Simulation summary

BaAuSe2O6 in C2/c / DFT (r2SCAN) / nearest-neighbour Se–O distance: 1.67 Å / nearest-neighbour Au–O distance: 2.13 Å / nearest-neighbour Ba–O distance: 2.75 Å
WTiSr2O6 in P-1 / r²SCAN+U / nearest-neighbour Ti–O distance: 1.97 Å / nearest-neighbour W–O distance: 1.99 Å / nearest-neighbour Sr–O distance: 2.60 Å
AlSc2GeC in P4/mmm / DFT (r2SCAN) / nearest-neighbour Al–C distance: 1.96 Å / nearest-neighbour Sc–C distance: 2.26 Å / nearest-neighbour Sc–Ge distance: 2.99 Å
Cs3Ge2Br3Cl4 in Imm2 / r²SCAN+rVV10 / nearest-neighbour Ge–Cl distance: 2.37 Å / nearest-neighbour Ge–Br distance: 2.74 Å / nearest-neighbour Cs–Cl distance: 3.42 Å / nearest-neighbour Cs–Br distance: 3.59 Å
PdLiRb2F6 in I4/mmm / DFT (r2SCAN) / nearest-neighbour Li–F distance: 1.97 Å / nearest-neighbour Pd–F distance: 1.97 Å / nearest-neighbour Rb–F distance: 2.93 Å
Pd3LaGe2 in C2/m / DFT (r2SCAN) / nearest-neighbour Pd–Ge distance: 2.44 Å / nearest-neighbour La–Ge distance: 3.16 Å / nearest-neighbour La–Pd distance: 3.19 Å
Ca3SiO in Pm-3m / DFT (r2SCAN) / nearest-neighbour Ca–O distance: 2.35 Å / nearest-neighbour Ca–Si distance: 3.32 Å
ZnCrZr2 in P4/mmm / DFT (r2SCAN) / nearest-neighbour Zr–Cr distance: 2.87 Å / nearest-neighbour Zr–Zn distance: 2.89 Å
CsGdMnO3 in Cmcm / r²SCAN+U / nearest-neighbour Mn–O distance: 1.96 Å / nearest-neighbour Gd–O distance: 2.34 Å / nearest-neighbour Cs–O distance: 3.14 Å
In2NbTi3C2 in P3m1 / DFT (r2SCAN) / nearest-neighbour Ti–C distance: 2.11 Å / nearest-neighbour Nb–C distance: 2.21 Å / nearest-neighbour Ti–In distance: 3.01 Å
ScPbAgF6 in P-31c / DFT (r2SCAN) / nearest-neighbour Sc–F distance: 2.02 Å / nearest-neighbour Ag–F distance: 2.45 Å / nearest-neighbour Pb–F distance: 2.47 Å
ordered Ta0.25Nb0.75Se2 in R-3m / r²SCAN+rVV10 / nearest-neighbour Ta–Se distance: 2.59 Å / nearest-neighbour Nb–Se distance: 2.60 Å
Ba2AsSe4 in P21/m / r²SCAN+rVV10 / nearest-neighbour As–Se distance: 2.36 Å / nearest-neighbour Ba–Se distance: 3.33 Å
Ag2Pd5Ta in I4/mmm / DFT (r2SCAN) / first-neighbor distance r(Pd–Pd): 2.73 Å / nearest-neighbour Ta–Pd distance: 2.73 Å / first-neighbor distance r(Ag–Ag): 2.83 Å
InNdCs2Cl6 in P21/c / r²SCAN+rVV10 / nearest-neighbour Nd–Cl distance: 2.73 Å / nearest-neighbour In–Cl distance: 3.07 Å / nearest-neighbour Cs–Cl distance: 3.45 Å
In2NbTi2 in C2/m / DFT (r2SCAN) / nearest-neighbour Ti–Nb distance: 2.74 Å / nearest-neighbour Ti–In distance: 2.95 Å
C10H9Cl2N3O5 in P-1 / r²SCAN+rVV10 / nearest-neighbour H–O distance: 0.98 Å / nearest-neighbour H–N distance: 1.02 Å / nearest-neighbour C–H distance: 1.08 Å / nearest-neighbour C–O distance: 1.23 Å / nearest-neighbour C–N distance: 1.32 Å / first-neighbor distance r(C–C): 1.37 Å
Pt6MnTi in P63/mmc / DFT (r2SCAN) / first-neighbor distance r(Pt–Pt): 2.75 Å / nearest-neighbour Mn–Pt distance: 2.77 Å / nearest-neighbour Ti–Pt distance: 2.77 Å
In4Ni2La5 in Pbam / DFT (r2SCAN) / nearest-neighbour Ni–In distance: 2.86 Å / nearest-neighbour La–Ni distance: 2.91 Å / nearest-neighbour La–In distance: 3.35 Å
NpLaCaO6 in P-31c / DFT (r2SCAN) / nearest-neighbour Np–O distance: 2.01 Å / nearest-neighbour Ca–O distance: 2.32 Å / nearest-neighbour La–O distance: 2.46 Å
NH4ScF4 in Pnma / r²SCAN+rVV10 / nearest-neighbour N–H distance: 1.02 Å / nearest-neighbour H–F distance: 1.76 Å / nearest-neighbour Sc–F distance: 1.99 Å
C9H8N4 in P21 / r²SCAN+rVV10 / nearest-neighbour H–N distance: 1.02 Å / nearest-neighbour C–H distance: 1.08 Å / nearest-neighbour C–N distance: 1.30 Å
Sn3ZnSc5 in P63/mcm / DFT (r2SCAN) / nearest-neighbour Sc–Zn distance: 2.77 Å / nearest-neighbour Sc–Sn distance: 2.93 Å / first-neighbor distance r(Sc–Sc): 3.07 Å
Sn2PtLa in P21/m / DFT (r2SCAN) / nearest-neighbour Pt–Sn distance: 2.63 Å / nearest-neighbour La–Sn distance: 3.32 Å